DFT results

With HSE, we obtain for Cs2AuPO4 [No. 12] a calculated electronic band gap of 3.1 eV.